Crystal	Space group	Case	Method	Cell volume per atom [Å^3/atom]
HgZnCdSe3	Cc	uniaxially strained by +1% along [010]	HSE06	27
ordered WS0.5Se1.5	P-3m1	-	rVV10	21
ordered In0.8Al0.2As	I-4	-	r2SCAN	27
Pd6Ag2B	Fm-3m	-	PBEsol	14